At the DFT-r2SCAN level, an O atom (bonded to 1 In, 1 Ga and 2 Zn; 2.99 Å from the defect) at an O vacancy holding two H (charge 0; as two H on metals; the missing O was bonded to 2 In and 2 Zn; nearest metals Zn at 2.0 Å, In at 2.1 Å, In at 2.2 Å, Zn at 2.5 Å and Zn at 3.4 Å) in amorphous multicomponent oxide with In, Ga and Zn cations in a mole ratio of 2:1:1 (remark: such values missed their lab check; a learned potential made the glass) shows a ¹⁷O NMR quadrupolar coupling parameter C_Q of -1.18 MHz and a quadrupolar asymmetry of 0.54.

According to DFT-r2SCAN, an O atom (bonded to 1 In and 2 Ga; 2.57 Å from the defect) at an O vacancy holding two H (charge 0; as two H on metals; the missing O was bonded to 1 In, 2 Ga and 1 Zn; nearest metals Zn at 1.9 Å, Ga at 2.0 Å, In at 2.2 Å, Ga at 3.0 Å and Ga at 3.2 Å) in amorphous In-Ga-Zn oxide (In:Ga:Zn = 1:2:1) (remark: such values missed their lab check; a learned potential made the glass; includes a lasting rearrangement of the glass) has a ¹⁷O NMR quadrupolar coupling parameter C_Q of 4.96 MHz and a quadrupolar asymmetry of 0.33.

At the DFT-r2SCAN level, an O atom (bonded to 1 In and 2 Ga; 2.70 Å from the defect) at interstitial H (charge -1; as a hydroxyl; nearest metals Ga at 2.3 Å, Zn at 2.5 Å, Zn at 2.6 Å, In at 3.0 Å and Zn at 3.1 Å) in a-InGaZnO4 model prepared by cooling at 3 K/ps (remark: such values missed their lab check; a learned potential made the glass; it may ionize in a larger cell; metals trap two of the electrons, and in HSE06 such forms are almost never as stable as charge +1) shows a ¹⁷O NMR quadrupolar coupling parameter C_Q of 5.89 MHz and a quadrupolar asymmetry of 0.36.

At the DFT-r2SCAN level, an O atom (bonded to 1 In and 3 Zn; 3.43 Å from the defect) at an O vacancy (charge 0; the missing O was bonded to 3 In and 1 Zn; nearest metals In at 2.0 Å, In at 2.0 Å, In at 2.7 Å, Zn at 2.7 Å and Zn at 2.9 Å) in In-Zn-O in the amorphous phase (In:Zn at. ratio 1:3) (remark: such values missed their lab check; a learned potential made the glass; it may ionize in a larger cell) shows a ¹⁷O NMR quadrupolar coupling parameter C_Q of 3.98 MHz and a quadrupolar asymmetry of 0.40.